ordered WSe0.5S1.5 [Cmce] / r²SCAN / energy of formation: -0.83 eV/atom